{"compound": "molybdenum ditelluride (MoTe2)", "space_group": "P-6m2, no. 187", "method": "r2SCAN+rVV10", "energy relative to the trigonal prismatic (2H) structure [meV/atom]": 11.59}